Calculated properties

formula  symmetry  case  theory  remark  result
Na2Rh2SnO6  C2/m, No. 12  -  r²SCAN shifted to the HSE06 gap  -  onset of direct absorption at 1 per μm 3.85 eV; calculated onset above band gap 0.16 eV; onset of direct absorption at 10 per μm 4.38 eV; direct absorption at 589 nm 0.00 per μm; efficiency of an ideal solar cell 0.5 μm thick by direct absorption 0.2 %
Y2RhCu  Fm-3m  -  DFT (r2SCAN)  -  plasma frequency 5.49 eV; rms Fermi velocity 6.18 ×10⁵ m/s; resistivity times mean free path 10.5 ×10⁻¹⁶ Ω m²
Pd5Pt4Au  P4/mmm, No. 123  -  DFT (r2SCAN)  -  states at the Fermi level 1.36 per eV per atom
KGe3TaO9  P-6c2, No. 188  -  DFT (r2SCAN)  -  quadrupole coupling size (Ge) 23.0 MHz; highest NQR line (Ge) 3.77 MHz; field gradient Vzz (Ta) -5.12 ×10²¹ V/m²; field gradient's asymmetry (Ta) 0.00; quadrupole coupling size (Ta) 393 MHz; highest NQR line (Ta) 84.2 MHz
KIBr  C2/m, No. 12  -  r²SCAN+rVV10  -  electron mass (at 19° from a) 0.42 m_e; electron mass (along b) 4.0 m_e; electron mass (at 19° from the normal to the ab plane) 31 m_e
K3B5O8(OH)2  Fdd2, No. 43  -  DFT (r2SCAN)  -  electron mass (along a) 0.53 m_e; electron mass (along c) 0.57 m_e; electron mass (along b) 0.70 m_e
TiFeCo2  P4/mmm, No. 123  -  DFT (r2SCAN)  -  nearest neighbours (Fe–Co) 2.52 Å; nearest neighbours (Ti–Co) 2.52 Å
Sr6MgW4O18  P1  -  r²SCAN+U shifted to the HSE06 gap  -  calculated onset above band gap 0.06 eV; onset of direct absorption at 10 per μm 3.60 eV; direct absorption at 589 nm 1.9 per μm; efficiency of an ideal solar cell 0.5 μm thick by direct absorption 13.8 %
Ba3Bi2MnO9  P-3m1, No. 164  -  r²SCAN+U  -  quadrupole coupling size (Mn) 10.6 MHz; highest NQR line (Mn) 3.13 MHz
Sr3Rh2Ge7  Cmmm, No. 65  -  DFT (r2SCAN)  -  absorption of a small sphere in water (400 to 700 nm) 21 μm²/μm³; absorption of a small sphere in water (700 to 1350 nm) 5.4 μm²/μm³
Cs3PrAc2O6  C2/m, No. 12  -  hybrid DFT (HSE06)  4f levels left out  calculated band gap 3.85 eV
La8MgGa2  Immm, No. 71  -  DFT (r2SCAN)  -  reflectance (450 nm) 65 %; reflectance (550 nm) 67 %; reflectance (633 nm) 67 %; reflectance (650 nm) 67 %
ScMg2Au  F-43m, No. 216  197Au Mössbauer spectrum  DFT (r2SCAN)  -  quadrupole splitting (Au) 0.00 mm/s
Pd9PtSn2  P4/mmm, No. 123  -  DFT (r2SCAN)  -  states at Fermi level with spin-orbit coupling 0.66 per eV per atom
Ba3Te2O9  P63/mmc, No. 194  -  DFT (r2SCAN)  -  field gradient Vzz (Te) 8.46 ×10²¹ V/m²; field gradient's asymmetry (Te) 0.00
C6H8MnO4S2  P21212, No. 18  -  r²SCAN+rVV10  -  formation energy -0.57 eV/atom
RhSnRuO6  P42nm, No. 102  -  DFT (r2SCAN)  -  quadrupole coupling size (Ru) 183 MHz; highest NQR line (Ru) 54.7 MHz
CaTa2O3(PO4)2  C2/c  -  r²SCAN shifted to the HSE06 gap  -  onset of direct absorption at 1 per μm 5.25 eV; calculated onset above band gap 0.23 eV; onset of direct absorption at 10 per μm 5.38 eV; direct absorption at 589 nm 0.00 per μm; efficiency of an ideal solar cell 0.5 μm thick by direct absorption 0.0 %
Fr3RbS2  P-4m2, No. 115  -  r²SCAN+rVV10  -  hole mass (in the ab plane) 2.6 m_e; hole mass (along c) 1.9 m_e
NH4V3O7  P-1, No. 2  -  r²SCAN+U+rVV10  -  shear modulus 41.4 GPa; Young's modulus 106 GPa; Poisson ratio 0.28; density 3.24 g/cm³; hydrostatic bulk modulus 68.5 GPa; universal anisotropy index 1.4
KAgZn2Cl6  C2/c, No. 15  -  r²SCAN with spin–orbit coupling  -  valence spin splitting 0.00 meV; valence spin splitting coefficient α 0.00 eV Å; conduction spin splitting 0.00 meV; conduction spin splitting coefficient α 0.00 eV Å
KHgNbBr6  P-31c, No. 163  -  r²SCAN+rVV10  -  mean Bader charge (K) 0.87 e; mean Bader charge (Hg) 0.14 e; mean Bader charge (Nb) 2.13 e; mean Bader charge (Br) -0.52 e
YPd6In  P4/mmm, No. 123  -  DFT (r2SCAN)  -  interband ε2 (3 eV) 16; interband ε2 (5 eV) 7.0
C11H11N3O4  P-1, No. 2  -  r²SCAN+rVV10  -  elastic constant (C44) 15.1 GPa; elastic constant (C55) 2.4 GPa; elastic constant (C66) 6.4 GPa; elastic constant (C14) 0.0 GPa; elastic constant (C15) -0.8 GPa; elastic constant (C16) 0.0 GPa